DFT results

PET-OMat-S+D3(BJ) (machine-learned potential) gives Ca2SSe (space group P4/mmm) (-0.75% biaxial strain in the (001) plane) an elastic strain energy of 1.206 meV per atom and a ⟨σ∥⟩ (tension positive) of -1.109 GPa.
PBEsol predicts that aluminum tetraoxycarbide (space group Cmc2_1) (+0.5% biaxial strain parallel to (001)) has an elastic strain energy of 0.461 meV per atom and a ⟨σ∥⟩ (tension positive) of 1.181 GPa.
rVV10 predicts that Mo2S2SeTe (space group Cm) (-1% biaxial strain parallel to (100)) has an elastic strain energy of 2.653 meV per atom and a ⟨σ∥⟩ (tension positive) of -2.055 GPa.
LDA predicts that lithium orthoniobate (space group I4/mmm) (+0.75% biaxial strain parallel to (110)) has an elastic strain energy of 0.482 meV per atom and a ⟨σ∥⟩ (tension positive) of 1.927 GPa.
vdW-DF-C09 gives greenockite (cadmium sulfide) (under uniaxial strain of -2% in the [11-20] direction) an elastic strain energy of 1.321 meV per atom and a stress along the uniaxial loading direction (positive for tension) of -0.835 GPa.
EAM (force field) gives Ta4W (space group R-3m) (under uniaxial strain of -3% in the [11-20] direction) an elastic strain energy of 11.22 meV per atom and a stress along the uniaxial loading direction (positive for tension) of -6.687 GPa.
rigid-ion Morse (force field) predicts that rocksalt strontium oxide (space group Fm-3m) (under uniaxial strain of +0.75% in the [001] direction) has an elastic strain energy of 0.471 meV per atom and a stress along the uniaxial loading direction (positive for tension) of 1.165 GPa.
SG4 predicts that Ca2Au2AsP (space group P3m1) ([0001], [11-20] shear strain component = +3.6%) has an elastic strain energy of 2.565 meV per atom and a shearing stress (τ) of 1.091 GPa.